{"compound": "bare monoclinic HfO2(001)", "system": "C atom (in CHO2; bonded to H and 2 O) of reacted HCOOH (split into CHO2 (on Hf) and H (on O)), coverage 0.95 per nm²", "method": "r2SCAN+rVV10", "remark": "the surface is metastable, as it has a lower form; other products may be lower", "length of the C–H bond [Å]": 1.09, "shortest C-O bond distance [Å]": 1.24, "largest bonded C–O distance [Å]": 1.28, "height along the surface normal, measured from the adsorbate-free slab's topmost heavy atom [Å]": 1.1}
{"compound": "α-cristobalite SiO2(101) surface with 4.9 single silanol groups per nm²", "system": "C atom (in C12H14O3Y; bonded to H, O and 2 C) of the adsorbed product of the step O-Y(MeCp)2* + O3 → O-Y(MeCp)(MeCpO3)* (earlier: Y(MeCp)3 binds at O-H and loses MeCp as MeCpH), adsorbate coverage of 0.61 per nm²", "method": "r2SCAN+rVV10", "remark": "the product may have lower forms", "length of the C–H bond [Å]": 1.09, "length of the C–O bond [Å]": 1.47, "shortest C–C bond length [Å]": 1.50, "longest C–C bond [Å]": 1.57, "height along the surface normal, measured from the adsorbate-free slab's topmost heavy atom [Å]": 1.6}
{"compound": "hydroxylated (001) surface of anatase TiO2 with 4.7 terminal OH groups per nm²", "system": "C atom (bonded to H and 2 N; C-N 1.33 to 1.34 Å) of intact adsorbed 1,2,4-triazole, adsorbate coverage of 0.78 per nm²", "method": "r2SCAN+rVV10", "remark": "the real surface's full reconstruction is left out", "length of the C–H bond [Å]": 1.08, "height along the surface normal, measured from the adsorbate-free slab's topmost heavy atom [Å]": 1.4}
{"compound": "pristine GaN (10-10) facet", "system": "C atom (in C8H13Pt; bonded to H, 2 C and Pt; one of 2 alike) of reacted Pt(MeCp)Me3 (split into C8H13Pt (on Ga and N) and CH3 (on Ga)), adsorbate coverage of 1.01 per nm²", "method": "r2SCAN+rVV10", "remark": "other products may be lower", "length of the C–H bond [Å]": 1.08, "shortest C–C bond length [Å]": 1.39, "longest C–C bond [Å]": 1.53, "length of the C–Pt bond [Å]": 2.27, "height along the surface normal, measured from the adsorbate-free slab's topmost heavy atom [Å]": 2.3}
{"compound": "(0001) surface of ruthenium with every fcc hollow occupied by one hydrogen atom", "system": "C atom (bonded to H and C, and to 2 Ru of the surface) of intact adsorbed C2H2, adsorbate coverage of 0.99 per nm²", "method": "r2SCAN+rVV10", "remark": "at best metastable, as a reacted form is lower; a bond of the surface opens", "length of the C–H bond [Å]": 1.09, "internuclear distance of the carbon-carbon bond [Å]": 1.39, "shortest C(adsorbate)–Ru(surface) bond length [Å]": 2.04, "longest C–Ru bond length to the surface [Å]": 2.20, "height along the surface normal, measured from the adsorbate-free slab's topmost heavy atom [Å]": 1.8}